compound & method & remark & result \\
\hline
PbFI on In2Se3-down & HSE06 with r2SCAN's spin-orbit shift & - & theoretical band gap Eg of In2Se3-down 1.504 eV; theoretical band gap Eg of PbFI 2.774 eV \\
NaCl-type TbAs(100) on top of tetragonal ThOS(001) & r2SCAN+rVV10 & - & shortest nearest-neighbour distance across the interface 2.69 Å; interface dipole Δ -1.03 eV \\
a-HfO2–crystalline V3ScN4 interface, interfacial oxygen 7 nm⁻² & DFT-r2SCAN & a learned potential made the glass & workfunction of the detached gate metal 5.046 eV \\
tetragonal Ga2AsP(001) [zincblende (100)]/cubic ZnSe(100) interface, lattice match 2 & DFT-HSE06 & not checked against measurements & valence-band edge of Ga2AsP above that of ZnSe 0.36 eV; conduction-band edge of Ga2AsP above that of ZnSe -0.23 eV \\
AuGa2 on Si(110) & r2SCAN with HSE06 band edges & this method failed its lab check & electron barrier height 0.67 eV; hole barrier height 0.45 eV \\
rock-salt NiO(100)/tetragonal RbN3(112) interface & r2SCAN+rVV10 with HSE06 band edges & - & valence-band edge of NiO above that of RbN3 0.95 eV; conduction-band edge of NiO above that of RbN3 0.02 eV \\
trigonal La2O2S(01-11)/orthorhombic MgSiN2(100) interface & r2SCAN+rVV10 with HSE06 band edges & - & valence-band edge of La2O2S above that of MgSiN2 -0.26 eV; conduction-band edge of La2O2S above that of MgSiN2 -1.77 eV \\
In(101) coating on LaScO3(001) & r2SCAN+rVV10 & - & interfacial separation 2.46 Å \\